DFT results

Calculations on hexagonal Gd2O3 [P-3m1] with r2SCAN meta-GGA yield a compression modulus of 145 GPa. Measurements on Gd2O3 (cubic C-type, Ia-3) find a bulk modulus of 118 GPa (Birch-Murnaghan fit with free pressure derivative 13.9, uncertainty 21 GPa, high-pressure XRD).
With rigid-ion Morse (force field), we obtain for SnGeSi2O8 [No. 5] (-1.6% uniaxial strain along [100]) a uniaxial tensile stress (negative in compression) of -0.357 GPa.